First-principles data

RuAl(110) slab with Al/Ru termination and a PF₃ adsorbate layer, 1.01 nm² cell by r2SCAN+rVV10//rev-vdW-DF2 (remark: not checked against measurements; a forced packing, past saturation; the slab's lower magnetic state isn't used) → ΔE_ads per adsorbate (mean, 6.9 nm^-2, negative = exothermic) -1.71 eV
a-In–Ga–Zn–O with cation ratio In:Ga:Zn = 10:1:1, O atom (bonded to 2 In and 1 Ga; 2.86 Å from the defect) at interstitial H (charge -1; as H on metal; nearest metals In at 1.8 Å, In at 2.1 Å, Ga at 2.9 Å, In at 3.6 Å and In at 3.7 Å) by HSE06 on r2SCAN geometries (remark: such values missed their lab check; a learned potential made the glass; usually not the lowest form at this charge) → C_Q(¹⁷O) -3.86 MHz
amorphous SiO2 of ordinary density, built by bond switching, one NH3 molecule, at one cell's lowest site, centred 2.31 Å from the nearest atom of the undisturbed glass, closest contact N to Si 2.05 Å by r2SCAN+rVV10 (remark: not checked against measurements; the glass is a bond-switching model) → incorporation energy relative to the isolated gas species (negative if bound) -0.62 eV, solution-energy zero-point correction ΔE_ZPE 0.15 eV
Σ11 (441)/(-2-25)[1-10] asymmetric tilt grain boundary in CsCl-type NiAl by LAK + Landauer transport (remark: the same calculation in r2SCAN missed its lab check on pure metals' clean boundaries) → specific resistance 0.787 fΩ m², mean reflection coefficient for electrons arriving from the (441) grain 45.2 %, mean reflection coefficient for electrons arriving from the (-2-25) grain 44.5 %, area-normalized Landauer conductance 0.5700 ×10¹⁵ S/m²
Hf(NMe2)4 adsorbed on bare α-MoO3(010), coverage 0.77 per nm², intact by RPBE-D3//r2SCAN+rVV10 (remark: not checked against measurements; the gap nearly closes, so it's sensitive to the cell and method) → E_slab+ads − E_slab − E_ads,free -1.55 eV
Nb(110) with 0.8 Cl per nm² on its terrace, etch step *NbCl + *Cl → NbCl2(g) (the Nb is an adatom, and takes Cl from the terrace), 1.23 nm² cell by RPBE//r2SCAN+rVV10 (remark: not checked against measurements; its electronic state is in doubt) → ΔE to the adsorbed final state, prior to desorption 0.06 eV
gaseous CH2FCl, name: chlorofluoromethane by B2GP-PLYP-D3(BJ)//ωB97X-D3(BJ) → vertical ionisation energy (VIE) 11.77 eV, IE_ad 11.56 eV
amorphous Al₂O₃ surface with an OH density of 7.2 nm⁻², reaction [C5H7O2]* + Mo(CO)6 → [C5H7O2]Mo(CO)5* + CO at a full inhibitor layer of acetylacetone (enol) (bound by Hacac + OH* → C5H7O2* + H2O; 3.6 per nm²), less one molecule per cell,, 1.11 nm² cell by r2SCAN+rVV10 (remark: one patch of a glass that a learned potential made; the slab has a lower form) → reacting Mo-O distance at the transition state 2.74 Å, reacting Mo-C distance at the transition state 2.92 Å